First-principles data

1. In8C (P42/mcm): DFT (r2SCAN) ρ_calc 6.76 g/cm3, cohesive energy (E_coh) 2.83 eV/atom, density of states at the Fermi energy 0.45 per eV per atom
2. Ba₃MoS₆ (Cm): DFT (r2SCAN) ρ_calc 4.15 g/cm3, formation energy with respect to competing phases 77 meV atom⁻¹, cohesive energy (E_coh) 4.64 eV/atom